| crystal | space group | system | method | calculated VBM–CBM gap [eV] | experiment |
|---|---|---|---|---|---|
| monoclinic indium aluminum arsenide (In2AlAs3) | Pm, #6 | ε_[100] = +1.2%, uniaxial | HSE06@PBE | 0.90 | - |
| hexagonal V-Sn compound VSn2 | P6_422, #181 | - | r2SCAN+rVV10 | 0.00 | - |
| rhombohedral scandium indium aluminum oxide (ScIn2AlO6) | R3, #146 | +2.4% biaxial strain parallel to (0001), zero out-of-plane strain | vdW-DF2 | 2.62 | - |
| tetragonal Ti-Ta-Ag-Cu compound TiTaAgCu2 | I4mm, #107 | - | PBEsol | 0.00 | - |
| monoclinic TiGeSi | C2/c, #15 | ε_[100] = +1%, uniaxial | PBEsol | 0.00 | - |
| SnGeS4 | - | two-dimensional (2D) nanosheet, +1% in-plane uniaxial strain perpendicular to the shortest lattice vector | HSEsol | 1.69 | - |
| trigonal Cd2ZnS2Se | P3m1, #156 | - | GW (G₀W₀@PBE) | 1.28 | - |
| trigonal InGaBAs3 | P3m1, #156 | - | r2SCAN+D3(BJ) | 0.00 | - |
| vacancy-ordered double perovskite cesium tin(IV) chloride | - | (001) plane strained biaxially by +2.4% | r2SCANh | 3.96 | unstrained Cs2SnCl6 (vacancy-ordered double perovskite, Fm-3m): band gap 3.9 eV |
| trigonal Sn3S5Se | P3m1, #156 | ε_[11-20] = -1%, uniaxial | PBE0@PBE | 2.05 | - |
| willemite-II silicon nitride | - | - | HSE06+D3(BJ) | 5.52 | Si3N4 (amorphous): band gap 5.0 eV (stoichiometric) |
| YAl3O6 | R3 | - | HSE06@PBE | 6.71 | - |
| hexagonal Cu2V3S6Te | P-62m, #189 | - | LDA | 0.00 | - |
| rhombohedral RbO3Cl | R3m, #160 | ε_[1-100] = -0.8%, uniaxial | PBE0 | 7.78 | - |
| wurtzite zinc sulphide | - | (11-20) plane strained biaxially by -1.2% | r2SCAN | 2.63 | unstrained ZnS (2H, P63mc): band gap 3.91 eV (2 K, gap at Gamma) |
| monoclinic scandium indium nitride (ScInN2) | C2/m, #12 | (001) plane strained biaxially by +0.5% | PBEsol | 1.38 | - |
| beta-zinc pyrovanadate | - | ε_[100] = -3.6%, uniaxial | WC | 1.89 | - |
| orthorhombic platinum nickel silicide (PtNiSi2) | Pmc2_1, #26 | (100) plane strained biaxially by -2.4% | PBE | 0.00 | - |
| 3R-NbSe2 | R3m | -1.5% biaxial strain in the (0001) plane | AM05 | 0.00 | unstrained NbSe2 (trigonal prismatic polymorph): band gap 0 eV (a metal, no gap) |
| orthorhombic Ta2GeTe | Imm2, #44 | (010) plane strained biaxially by +3% | PBEsol | 0.00 | - |
| Ga3AlN4 | P3m1 | +0.5% biaxial strain in the (10-10) plane | PBEsol | 2.20 | Al0.25Ga0.75N (alloy, amorphous): optical gap 4.1 eV (film, from transmission cutoff near 300 nm, UV-visible transmission) |
| MgCdZn6O8 | Cm | - | r2SCAN+D3(BJ)-ATM | 1.31 | - |
| zinc blende SiGe | F-43m, #216 | - | SCAN | 0.78 | Si0.5Ge0.5 (alloy, amorphous): optical gap 1.45 eV (film, hydrogenated a-Si,Ge:H, about 50 at.% Ge, glow discharge, Tauc plot) |
| wurtzite magnesia | P6_3mc, #186 | - | r2SCAN | 4.23 | MgO (Fm-3m): band gap 7.8 eV (direct) |